First-principles data

[r2SCAN] PbPa2F11 in Ibam: density of electronic states at ε_F = 0.56 per eV per atom
[r2SCAN] hexagonal Rh3Sm in No. 194: density of electronic states at ε_F = 0.82 per eV per atom
[r2SCAN] trigonal Al2Fe3Si in No. 164: density of electronic states at ε_F = 0.46 per eV per atom
[r2SCAN] Sc2Os5B4 in Pbam: density of electronic states at ε_F = 0.15 per eV per atom
[r2SCAN] Hf3PdAl3 in Cmcm: density of electronic states at ε_F = 0.49 per eV per atom
[r2SCAN] tetragonal Ru5VNb2B2 in No. 127: density of electronic states at ε_F = 0.23 per eV per atom
[r2SCAN] tetragonal BiAl2Sr5 in No. 140: density of electronic states at ε_F = 0.41 per eV per atom
[r2SCAN] orthorhombic PbNi2Er2 in No. 65: density of electronic states at ε_F = 0.57 per eV per atom
[r2SCAN] η-InCu2 in No. 194: density of electronic states at ε_F = 0.18 per eV per atom
[r2SCAN] trigonal Ga2Zn2MgCa in No. 164: density of electronic states at ε_F = 0.29 per eV per atom
[r2SCAN] Mn3Ni in P4/mmm: density of electronic states at ε_F = 0.69 per eV per atom
[r²SCAN+rVV10] tetragonal Bi4SnSr2 in No. 115: density of electronic states at ε_F = 0.29 per eV per atom